DFT results

Task: estimate the GFN1-xTB (tight binding) result for B4P3N (space group Imm2).
Answer: CBM effective mass 0.44 m_0

Q: What does LDA give for MgZnAg4Si2S8 (space group Amm2)?
A: The CBM effective mass is 0.20 m_0.

Task: estimate the r2SCAN result for RbKC2 (space group Pnma).
Answer: CBM effective mass 1.21 m_0

Q: What does rVV10 give for an isolated sheet of CuSe2Cl (space group P21/c) (5L)?
A: The CBM effective mass is 0.89 m_0.

Q: What does PBEsol give for LiBaAlF6 (space group P312)?
A: The CBM effective mass is 0.57 m_0.

Task: estimate the r2SCAN result for K2SBrCl5 (space group I4mm).
Answer: CBM effective mass 0.48 m_0

Q: What does r2SCAN give for AlGaSi2O6 (space group P31m)?
A: The CBM effective mass is 1.10 m_0.

Q: What does PBEsol give for Ba3SrO8 (space group Immm)?
A: The CBM effective mass is 0.60 m_0.

Q: What does PBEsol give for TlHClBr (space group Cm)?
A: The CBM effective mass is 0.65 m_0.

Q: What does HISS give for YNbN2O (space group Pmc21) (remark: doubtful)?
A: The CBM effective mass is 1.02 m_0.

Q: What does HSE06 give for Hg3Mg6SeS5Te3 (space group P31m)?
A: The CBM effective mass is 0.15 m_0.

Task: estimate the PBEsol result for Al3GaSi2O10 (space group Cm).
Answer: CBM effective mass 0.44 m_0

Task: estimate the HSEsol result for NaIrS2 (space group P-3m1).
Answer: CBM effective mass 0.38 m_0

Task: estimate the r²SCAN+D3(BJ) result for AsSeCl (space group P3m1).
Answer: CBM effective mass 0.30 m_0

Task: estimate the HSE06 result for CaZnSiGeN4 (space group I-4).
Answer: CBM effective mass 0.29 m_0

Task: estimate the TASK result for SnPtS2Se2 (space group Cm).
Answer: CBM effective mass 0.48 m_0

Q: What does r²SCAN+D3(BJ) give for Bi2SSeI2 (space group Pm)?
A: The CBM effective mass is 0.28 m_0.

Q: What does rVV10 give for Ge4SSe2Te (space group Pm)?
A: The CBM effective mass is 0.27 m_0.

Q: What does r²SCAN+D3(BJ)-ATM+SOC give for an isolated sheet of W2S3Te (space group P2/m) (2L)?
A: The CBM effective mass is 0.56 m_0.

Q: What does r2SCAN give for GeBi2Se4 (space group R-3m)?
A: The CBM effective mass is 0.17 m_0.

Task: estimate the r²SCAN+D3(BJ) result for Al2S2Se (space group C2/m).
Answer: CBM effective mass 0.59 m_0

Q: What does PBEsol give for Ta2SnO6 (space group C2/m)?
A: The CBM effective mass is 0.91 m_0.

Task: estimate the PBEsol result for Cu2HfS3 (space group P21/m) (remark: doubtful).
Answer: CBM effective mass 0.88 m_0

Task: estimate the r²SCAN+D3(BJ) result for VS2N3Cl2 (space group P-1) (remark: doubtful).
Answer: CBM effective mass 4.86 m_0